Task: estimate the DFT-r2SCAN result for O-doped Σ9 (114)[1-10] symmetric tilt grain boundary in bcc Mo (solute coverage of one atom per 0.84 nm²) (remark: not checked against measurements).
Answer: FS segregation energy with the solute in its most stable site on either fracture surface, interstitial site in bulk Mo as zero (negative = bound) -4.17 eV